Q: What does LDA give for TiV2Mo in F-43m, No. 216?
A: The electronic density of states near the Fermi level (within about 0.2 eV) is 1.812 states/eV per atom and the mean magnitude of the group velocity on the Fermi surface is 3.552 10⁵ m/s.

Q: What does r2SCAN give for a Mn dopant on a Cd site in cadmoselite (cadmium(II) selenide) (on 1 of 18 sublattice sites)?
A: The total spin moment per cell is 5 μ_B and the maximum atom-resolved spin moment is 4.457 μ_B.

Q: What does HSE12s give for Ba12AlZn2 in I4/m, No. 87?
A: The calculated electronic band gap is 0.00 eV.

Q: What does PBEsol give for K2Pt in Fm-3m, No. 225?
A: The cell volume per atom is 34.8 Å³/atom.